First-principles data

[HSE06] one H trapped in an O vacancy in amorphous InGaZnO4, mean over 3 sites with 2 Ga + 1 Zn around the site (remark: a learned potential made the glass; not checked against measurements): reaction energy per H of filling the vacancy from H2 gas (negative if favourable) (charge +2 when empty and +1 when filled, Fermi level at the conduction band minimum) = -0.24 eV
[r2SCAN+rVV10] CoCp2 adsorbed on bare Mo(110), coverage 0.89 per nm², intact (remark: partly dissociated, with a bond stretched by over 18%): deformation energy of the surface = 0.65 eV, deformation energy of the adsorbate = 5.91 eV, interaction energy of the deformed adsorbate and surface = -10.05 eV, nonlocal dispersion term of the adsorption energy = -1.08 eV
[r2SCAN ΔSCF on r2SCAN+rVV10 geometries] hydroxylated α-Al2O3(0001), with 15.3 bridging OH per nm², C atom (in C2H6AlO3; bonded to 2 H, O and Al) of the adsorbed product of the step O-AlMe2* + O3 → O-AlMe(CH2-OOOH)* (earlier: AlMe3 monomer binds at O-H and loses Me as CH4), coverage 0.73 per nm² (remark: not checked against measurements; the product may have lower forms): core-level C 1s binding-energy shift (relative to C bonded to 3 H and Al in gaseous AlMe3) = -0.60 eV, initial-state part of the C 1s shift (relative to C bonded to 3 H and Al in gaseous AlMe3) = 0.40 eV, final-state (screening) part of the C 1s shift (relative to C bonded to 3 H and Al in gaseous AlMe3) = -1.00 eV
[r2SCAN+rVV10] bilayer of WSSe (Se-W-S from the bottom) on WSe2 in AbA AcA stacking, sites lettered from the bottom, anions in capitals, strained to a common lattice (remark: not checked against measurements): energy relative to AbA BaB stacking = 70.14 meV per unit cell, interlayer spacing between the facing atomic planes = 3.852 Å, electrostatic potential step (vacuum above minus below) = -700.7 mV
[transition-state theory on ωB97M-V//r2SCAN+rVV10] SiOCH, modeled as methylated amorphous SiO2 with 2.8 Si-CH3 and 1.4 OH per nm², reaction O-[C3H9Si]* + AlCl3 → O-AlCl2* + [C3H9Si]Cl at a full inhibitor layer of (dimethylamino)trimethylsilane (bound by SiMe3(NMe2) + H* → SiC3H9* + C2H7N; 0.7 per nm²), 1.45 nm² cell, gas at 10 Pa (remark: not checked against measurements; one patch of a glass that a learned potential made; the slab may have a lower form; with estimated vibrations): Arrhenius activation energy of the reaction from the adsorbed state (250 °C) = 1.35 eV, log10 of the rate constant of the reaction from the adsorbed state in s⁻¹ (250 °C) = 0.1, log10 of the reverse rate constant in s⁻¹ (250 °C) = 2.1, Arrhenius activation energy of desorption of the gaseous product (250 °C) = 1.04 eV, log10 of the rate constant of desorption of the gaseous product in s⁻¹ (250 °C) = 9.3, log10 of the reaction probability per collision (250 °C) = -6.4
[r2SCAN + spin-orbit coupling + Boltzmann transport with a constant mean free path] B2 TiRh, r2SCAN structure (remark: not checked against measurements; the lattice has imaginary phonons at 295 K in one or more functionals): transverse orbital magnetoresistance Δρ/ρ (averaged over three axes, with field times mean free path at 100 T nm) = 0.68 %, transverse orbital magnetoresistance Δρ/ρ (averaged over three axes, with field times mean free path at 1000 T nm) = 22 %, longitudinal orbital magnetoresistance Δρ/ρ (averaged over three axes, with field times mean free path at 100 T nm) = 0.26 %, longitudinal orbital magnetoresistance Δρ/ρ (averaged over three axes, with field times mean free path at 1000 T nm) = 8.7 %
[rev-vdW-DF2] H2 adsorbed on O-precovered Ru(10-15) with 8.9 O atoms per nm², 1.35 nm² cell (remark: the search may have missed a lower arrangement of the layer): net Bader charge on the adsorbate = 0.06 e, work function change on adsorption = -0.16 eV, highest harmonic wavenumber of the adsorbate = 3295 cm-1
[rev-vdW-DF2//r2SCAN+rVV10] amorphous HfO2 surface with an OH density of 6.7 nm⁻², reaction Hf(NMe2)4 → HfC8H24N4(H)* (in which the surface's O-H bond parts, with what it took from the surface in brackets; Hf(NMe2)4 = tetrakis(dimethylamido)hafnium) at a full inhibitor layer of chlorotrimethylsilane (bound by SiMe3Cl + H* → SiC3H9* + HCl; 2.5 per nm²), less one molecule per cell,, 1.19 nm² cell (remark: not checked against measurements; a product has no bond to the surface, and might desorb; one patch of a glass that a learned potential made): reaction energy (from the separated reactants to the adsorbed products) = -0.83 eV
[r²SCAN] 4H-SiC [P63mc], substitutional Be impurity at the C site, on the quasi-cubic site of C, net spin 3 μB at charge +1 and 2 μB at charge 0 (remark: one charge is never the lowest (negative U); the same atoms are lower as another defect; the spin is unsure; such energies were too low in their lab check): vertical emission energy if radiative (electron capture at charge +1) = 1.44 eV, vertical photoionization energy (electron release from charge 0) = 2.27 eV, vertical emission energy if radiative (hole capture at charge 0) = 0.34 eV, vertical photoionization energy (hole release from charge +1) = 1.17 eV
[HSE06] self-trapped holes (a peroxide at charge +2) in amorphous Ga-Zn oxide (Ga:Zn = 5:1), on atoms within a few Å of an O site at the top of the valence band, originally bonded to Ga at 1.75 Å, Ga at 1.79 Å (remark: a learned potential made the glass; not checked against measurements, and a related check on crystals missed; a single hole may be bound too weakly; one site in one model): effective correlation energy U = -0.37 eV
[rev-vdW-DF2//r2SCAN+rVV10] initially clean TiN(100) with 11.2 nm⁻² of N replaced, each by 2 O, removal of one surface atom as NO(g), 0.71 nm² cell (remark: not checked against measurements; a rebuilt layer, which a real surface needn't reach; an upper bound; r2SCAN+rVV10's magnetism here may be an artefact): removal energy (at the easiest site found, with any ligands taken from the surface) = 9.35 eV
[r2SCAN+rVV10//rev-vdW-DF2] AlH2(dmap) adsorbed on Cu(111), dmap: 1-dimethylamino-2-propoxide (remark: the same calculation in rev-vdW-DF2 missed its lab check on binding energies; some starts fell apart, so it may be short-lived): harmonic free energy of adsorption at 10 Pa (200 °C) = -0.77 eV, harmonic free energy of adsorption at 10 Pa (300 °C) = -0.50 eV, harmonic free energy of adsorption at 10 Pa (400 °C) = -0.23 eV
[HSE06 (relaxed in HSE06)] chlorine substituting for oxygen in amorphous indium gallium zinc oxide (In:Ga:Zn = 1:3:6), at an O site originally bonded to In at 2.12 Å, Zn at 2.15 Å, In at 2.29 Å, In at 2.41 Å (remark: a learned potential made the glass; not checked against measurements; one site in one model; includes a lasting rearrangement of the glass): reaction energy of filling the O vacancy (negative if favourable) (from ½Cl2, charge 0 when empty and +1 when filled, Fermi level at the conduction band minimum) = -2.36 eV, reaction energy of filling the O vacancy (negative if favourable) (from ½Cl2, charge +2 when empty and +1 when filled, Fermi level at the conduction band minimum) = -2.45 eV
[CCSD(T)//ωB97X-D3(BJ)] bimolecular gas-phase exchange SiHCl3 + SiH3N(CH3)2 → SiCl3N(CH3)2 + SiH4 (remark: not checked against measurements; part of the path wasn't followed, so the barrier may be higher): activation enthalpy at 298 K (from separated reactants, singlet path) = 82.1 kJ/mol
[PBEsol] lanthanum-doped wurtzite Al0.75Sc0.25N (8.33% of cation sites), (0001) film at +1% biaxial strain, one quasi-random Al32Sc12La4N48 cell, single domain (remark: the same calculation in r2SCAN+rVV10 missed its lab check): piezoelectric constant d33,f of a clamped film (along its normal) = 13.82 pm/V
[r2SCAN+rVV10//rev-vdW-DF2] surface reaction CH2C(O)CHC(CH2)O_ads → CH2C(O)CHC(CH)O_ads + H_ads on single-crystal Pt(111) (remark: the same calculation in rev-vdW-DF2 missed its lab check): activation barrier from the adsorbed reactant = 0.95 eV